Calculated properties

MnFeGe [P63/mmc] (+1% biaxial strain in the (0001) plane, other dimensions held) was studied in DFT-LDA, where its density of states within about 0.2 eV of the Fermi level equals 0.808 states/eV per atom, its spin polarisation near the Fermi level equals 3.92 %, its largest spin moment on one atom equals 2.053 μB, its energy relative to the unstrained cell equals 4.130 meV/atom and its mean in-plane stress, positive in tension equals 5.821 GPa. Within DFT-LDA, GaHg [P213] is found to have a density of states within about 0.2 eV of the Fermi level of 0.449 states/eV per atom. Rh [Fm-3m] was studied in r2SCAN meta-GGA, where its density of states within about 0.2 eV of the Fermi level equals 1.248 states/eV per atom, its mean Fermi velocity equals 6.346 10⁵ m/s and its melting point equals 1977 K. As measured, it has a melting point of 2239 K (fcc). Within WC, rhombohedral Sb [R-3m] (remark: doubtful) is found to have a density of states within about 0.2 eV of the Fermi level of 0.070 states/eV per atom.